formula, symmetry, method, result
AgErSe₂, P2₁2₁2₁, DFT-r2SCAN, formation energy -1.41 eV/atom
LuNiP, Pnma, DFT-r2SCAN, density 9.75 g/cm³; energy above competing phases 84 meV/atom; cohesive energy 5.33 eV/atom; states at Fermi level 0.08 per eV per atom
Cs2MgBr2Cl2, Pnma, HSEsol, theoretical least direct gap 5.84 eV; density 3.38 g/cm³; energy above competing phases 31 meV/atom
CdNi₂O₃, P-3m1, r2SCAN+U, theoretical least direct gap 0.83 eV